First-principles data

1. Na2AgBi [P4/mmm]: r2SCAN+rVV10, from the optical spectrum intraband plasma frequency 6.42 eV